[DFT (PBEsol)] ThRhGa (P31m), neutral Th-on-Rh antisite (next to 6 Ga and 3 Th), 27-atom cell, from the pure elements: E_form = 4.12 eV
[PET-OMat-S (machine-learned potential)] orthorhombic MoW3Se8 (Pmm2), neutral tungsten vacancy defect (Vac_W) (site 2 of 3), 24-atom host supercell, chemical potentials taken from the elemental phases (remark: doubtful: it includes the strain energy of another functional's geometry): E_form = 4.12 eV
[revPBE+D3(BJ)] tetragonal Ga3InSb4 (P-4m2), neutral antimony on the gallium site (Sb_Ga) (site 1 of 2), 32-atom host supercell, chemical potentials taken from the elemental phases (remark: doubtful: it includes the strain energy of another functional's geometry): E_form = 1.68 eV
[DFT (PBEsol)] trigonal GaIn2Sb3 (P3m1), neutral indium on the antimony site (In_Sb) (next to 4 In), 24-atom host supercell, chemical potentials taken from the elemental phases: E_form = 1.21 eV
[DFT (PBEsol)] rhombohedral ZnMgO2 (R-3m), neutral magnesium vacancy defect (Vac_Mg), +2.4% equibiaxial strain in (0001) ∥ cubic {111}, supercell size: 28 atoms, pure elemental reservoirs: E_form = 7.24 eV
[r2SCAN+rVV10] Li2CrO4 (Cmcm), neutral Li interstitial, 28-atom cell, from the pure elements (remark: doubtful: it includes the strain energy of another functional's geometry): E_form = -1.57 eV
[DFT (PBEsol)] monoclinic SiGe5N8 (Pm), neutral nitrogen vacancy defect (Vac_N) (site 6 of 8), 28-atom host supercell, chemical potentials taken from the elemental phases (remark: doubtful): E_form = 2.98 eV
[DFT (PBEsol)] Ti2Ni2AlSb (R3m), neutral Al vacancy, 24-atom cell, from the pure elements: E_form = 4.20 eV